Task: estimate the PBEsol ΔSCF on r²SCAN+rVV10 geometries result for an O atom (in HO4Ru; bonded to Ru, and to Ge of the surface) of reacted RuO4 (turned into HO4Ru (with H from the slab, on Ge)) on Ge(100)-(2×1), with one OH and one H on each dimer, and every OH on the same side of the row (coverage 0.78 per nm²) (remark: not checked against measurements; other products may be lower).
Answer: O 1s binding energy shift relative to O bonded to Ru in gas-phase RuO<sub>4</sub> -4.63 eV

Q: What does r2SCAN meta-GGA give for substitutional lithium in titanium (Ti) (#194) (remark: not checked against measurements)?
A: The Li defect formation energy (reference: elemental bulk Li) is 0.99 eV.

Task: estimate the r²SCAN ΔSCF on r²SCAN+rVV10 geometries result for a C atom (in CO; bonded to O, and to Ti of the surface) of the adsorbed product of the step CoCp(CO)2 → Co(C5H5)(CO)* + CO* on clean (100)-oriented TiN surface (adsorption density 0.86 nm⁻²) (remark: its lab check passed, but had no case like this; the product may have lower forms).
Answer: binding energy of the C 1s photoemission line (zero at the Fermi level, calibrated using one measured line) 285.91 eV

Task: estimate the RPBE//r²SCAN+rVV10 result for a neutral Se atom on Ge's site in hydrogen-passivated germanium (110) surface (surface supercell of 1.36 nm²) (remark: r2SCAN+rVV10 missed its lab check; includes a rearrangement of the surface).
Answer: 6th-to-2nd-layer segregation energy, negative when segregation is favoured -0.67 eV

Task: estimate the HSE06 ΔSCF result for a Hf atom (bonded to 5 O at 1.98 to 2.11 Å; 3.2 Å from the defect's centre; 1.0 Å into the amorphous HfO2 from the interface) at an O vacancy with added 2 H (charge +2; 1.4 Å into the amorphous InGaZn4O7 from the interface) in a stack of amorphous HfO2 on amorphous InGaZn4O7 (remark: atoms' shifts narrowly missed their lab check; one small model of the interface; includes a wider rearrangement of the stack; atoms move off their sites; the frozen core made Hf's shifts 21% too large in test molecules).
Answer: E<sub>B</sub> − ⟨E<sub>B</sub>⟩ for Hf 4f (average taken inside the amorphous HfO<sub>2</sub> without the defect) 0.10 eV

Task: estimate the r2SCAN meta-GGA result for the germanium–niobium complex (Ge<sub>Zr</sub>–Nb<sub>Zr</sub>) in monoclinic zirconia (#14) (in the q = -1 charge state) (remark: such values missed their lab check).
Answer: initial-state ΔE<sub>B</sub>(O 1s) w.r.t. perfect crystal (one atom at r = 3.0 Å from defect center, higher-valued of 2 site types at this r) -0.09 eV, initial-state O 1s core-level shift ΔE<sub>B</sub> with respect to the perfect crystal for the atom at 3.1 Å from the defect centre 0.49 eV, initial-state O 1s core-level shift ΔE<sub>B</sub> with respect to the perfect crystal for the atom at 3.3 Å from the defect centre -0.65 eV, initial-state O 1s core-level shift ΔE<sub>B</sub> with respect to the perfect crystal for the atom at 3.8 Å from the defect centre 0.15 eV, initial-state O 1s core-level binding-energy shift relative to the perfect crystal (single atom 3.9 Å from the defect center, lower value of the 2 inequivalent sites at that distance) -0.17 eV and initial-state ΔE<sub>B</sub>(O 1s) w.r.t. perfect crystal (one atom at r = 3.9 Å from defect center, higher-valued of 2 site types at this r) 0.23 eV

Task: estimate the RPBE on rescaled r²SCAN geometries result for a freestanding 0.66-nm-thick (112)-oriented thin film of niobium phosphide (NbP) (#109) (6 atomic planes, different top and bottom terminations (top: Nb), ordered array of 3.4 N adatoms per nm² on the upper surface) (remark: not checked against measurements).
Answer: adsorption energy per N atom relative to ½ N<sub>2</sub> (negative = bound, no ZPE) -0.64 eV

Task: estimate the r2SCAN meta-GGA result for the palladium–hydrogen complex (Pd<sub>Si</sub>–H<sub>i</sub>) in diamond cubic silicon (energetically preferred configuration in each charge state).
Answer: charge-state transition level (+1/0) referenced to the VBM 0.28 eV, pressure coefficient of the energy separation from the VBM up to the (+1/0) level -1 meV/GPa and pressure coefficient of E<sub>C</sub> − ε(+1/0) -17 meV/GPa

Task: estimate the transition-state theory on r²SCAN+rVV10 result for the etch step COF2(g) → COF (on 1 N) + F (on 1 Si) (COF2 breaking its C-F bond) on clean β-Si<sub>3</sub>N<sub>4</sub>(10-10) surface (in-plane cell area of 1.32 nm²) (remark: not checked against measurements; a higher saddle may lie on the way; a lower path may exist).
Answer: log10 of the reaction rate per free site in s⁻¹ from the gas phase at 1 Torr and 250 °C 3.1, log10 of the reaction rate per free site in s⁻¹ from the gas phase at 1 Torr and 600 °C 2.5, log10 of the rate constant in s⁻¹ for reaction from the adsorbed state at 25 °C 0.6, log10 of the rate constant in s⁻¹ for reaction from the adsorbed state at 250 °C 5.8 and log10 of the rate constant in s⁻¹ for reaction from the adsorbed state at 600 °C 8.6

Task: estimate the r²SCAN+rVV10 result for the band of the skeletal bend at Mo bonded to three N and O (mixed with the skeletal bend at N bonded to two C and Mo; 2 modes per cell) at the reacting site before the step O-Mo(NMe2)3* → O-MoH(NMe2)2* + MeN=CH2 (earlier: Mo(NMe2)4 binds at O-H and loses NMe2 as HNMe2) on (101) surface of α-cristobalite SiO<sub>2</sub> with 4.9 Q³ silanols/nm² (simulation cell of 1.6 nm²) (remark: such values missed their lab check in r2SCAN+rVV10; less sure, as it couples to atoms that were held).
Answer: mean harmonic wavenumber weighted by IR intensity 348 cm⁻¹ and harmonic frequency with H replaced by D 312 cm⁻¹

Task: estimate the r²SCAN on HSE06 geometries result for B on Mg's site next to Ti on Mg's site in MgO (Fm-3m) (charge -1, spin 1, about Cs symmetry, nucleus: Ti with 6 O at 2.08 to 2.28 Å and 1 B at 2.17 Å, part of the defect and with the most spin) (remark: not checked against measurements).
Answer: nuclear quadrupole coupling constant C<sub>Q</sub> of ⁴⁷Ti -37.4 MHz

Q: What does DD-PBE0 on HSE06 geometries give for a copper dopant on an yttrium site in C-type yttrium oxide (charge -1, spin 1/2, on the Y site with 6 O at a mean 2.28 Å, about C1 symmetry, nucleus: O with 1 Cu at 2.07 Å and 3 Y at 2.28 to 2.37 Å, 2.07 Å from the atom with the most spin, mean of 2 alike)?
A: The isotropic hyperfine interaction with the oxygen-17 nucleus is -32.8 MHz, the uniaxial hyperfine constant b of the oxygen-17 nucleus (A∥ = a + 2b) is -11.0 MHz, the electric quadrupole interaction constant eQV_zz/h of O-17 is -3.21 MHz and the integrated spin magnetization in the atom's Voronoi volume is 0.061 electrons.